Within PET-OMat-S (machine-learned potential), cubic Cs2NaTiCl6 (space group Fm-3m, no. 225) is found to have a longitudinal sound velocity vl (polycrystalline) of 3.343 km s⁻¹, a vt (polycrystal) of 1.885 km s⁻¹ and a Debye characteristic temperature from elastic data of 202.2 K.
Sc substituting for Zr in ZrCu2Sn (space group P63/mmc) (1 in 8) was studied in DFT-PBEsol, where its ΔE_sub equals -0.61 eV.
The (001) surface of MgYGe (space group I4/mmm) (15.1 Å film) was studied in DFT-HSE06 (remark: doubtful: it includes the strain energy of another functional's geometry), where its specific surface energy equals 0.91 J m⁻².
Eu2Zn4Si3Ge (space group Amm2) was studied in DFT-HSE06, where its calculated band gap equals 0.00 eV.
Within DFT-PBEsol, a cadmium dopant on a gallium site (next to 12 Fe and 2 Ga) in orthorhombic Fe13Ga3 (space group Amm2, no. 38) (1 of 6 replaced) is found to have a D(E) averaged from about 0.4 eV below to about 0.4 eV above EF of 0.870 states/eV per atom, a degree of spin polarisation around EF of -17.51 %, a total spin moment per cell of 57.41 μB and a largest on-site spin moment of 2.449 μB.
Within DFT (LDA), triclinic Hf2PdS6 (space group P-1, no. 2) (remark: doubtful: it includes the strain energy of another functional's geometry) is found to have a formation enthalpy of -1.17 eV/atom.
Within DFT-PBEsol, a silicon dopant on a tin site in tetragonal ScZr3Sn2 (space group P-4m2, no. 115) (1 of 8 replaced) is found to have a ΔE_sub of -0.45 eV.
Within PET-OMat-S (machine-learned potential), Cs2NaTiBr6 (space group Fm-3m) is found to have a bulk elastic modulus of 15 GPa.
Within HSE12s+SOC, a barium dopant on a calcium site in monoclinic ordered Sr0.5Ca0.5N2 (space group C2, no. 5) (with 25% barium) is found to have a D(E) averaged from about 0.4 eV below to about 0.4 eV above EF of 0.363 states/eV per atom.
Within revTPSS, an iodine dopant on a selenium site in monoclinic NaAlSe2 (space group C2/c, no. 15) (1 of 16 replaced) (remark: doubtful) is found to have a total spin moment per cell of 0.081 μB and a largest on-site spin moment of 0.017 μB.
A titanium dopant on a vanadium site in orthorhombic HfVGa (space group Imma, no. 74) (1 of 12 replaced) was studied in optB88-vdW (remark: doubtful: it includes the strain energy of another functional's geometry), where its ΔE_sub equals -0.06 eV.
Within SOGGA11, Pb substituting for Sn in Ga2SnBi2 (space group I4/mmm) (1 in 5) (remark: doubtful: it includes the strain energy of another functional's geometry) is found to have a ΔE_sub of 0.15 eV.
the tetragonal ordered MgSe0.5Te0.5 (110) surface (space group P4/mmm, no. 123) (film thickness 8.6 Å) was studied in DFT-HSE06, where its calculated minimum direct band gap equals 1.918 eV.
Within optB88-vdW, monoclinic Cs4Sb2O5 (space group Cm, no. 8) is found to have a mean atomic volume of 27.2 Å³/atom.
Within DFT-PBEsol, a silver dopant on a platinum site (11-fold site) in tetragonal Pt7ZnSi2 (space group I4/mmm, no. 139) (1 of 21 replaced) (remark: doubtful: it relaxed to a cell whose proportions differ from the given one's by over 8%) is found to have a D(E) averaged from about 0.4 eV below to about 0.4 eV above EF of 0.377 states/eV per atom.
A neutral nickel vacancy defect (site 3 of 3) in tetragonal Ni3Si (space group I4/mmm, no. 139) (supercell of 32 atoms) was studied in DFT-r2SCAN, where its D(E) averaged from about 0.4 eV below to about 0.4 eV above EF equals 0.864 states/eV per atom.